BaAg5S4 (space group P-1) | r²SCAN+rVV10 | electron occupation of the 4d subshell per silver atom 9.8 | silver 4d band centre (filled states only, Fermi level at zero) -3.67 eV | electron occupation of the 5p subshell per barium atom 6.0 | barium 5p band centre (filled states only, Fermi level at zero) -12.39 eV | electron occupation of the 3p subshell per sulfur atom 5.0 | sulfur 3p band centre (filled states only, Fermi level at zero) -2.62 eV
Ba2SnS4 (space group P21/c) | r²SCAN+rVV10 | electron occupation of the 5p subshell per barium atom 6.0 | normalized first moment of the occupied Ba 5p projected density of states about the VBM -12.05 eV | electron occupation of the 5s subshell per tin atom 1.2 | normalized first moment of the occupied Sn 5s projected density of states about the VBM -8.12 eV | electron occupation of the 5p subshell per tin atom 2.1 | electron occupation of the 3p subshell per sulfur atom 5.0
AuZn3Ga (space group P21) | r²SCAN | electron occupation of the 4p subshell per gallium atom 3.2 | gallium 4p band centre (filled states only, Fermi level at zero) -3.93 eV
HfZrRh2Sb2 (space group R3m) | r²SCAN | electron occupation of the 5s subshell per antimony atom 1.5 | normalized first moment of the occupied Sb 5s projected density of states about the VBM -10.07 eV | electron occupation of the 5p subshell per antimony atom 3.6 | normalized first moment of the occupied Sb 5p projected density of states about the VBM -3.40 eV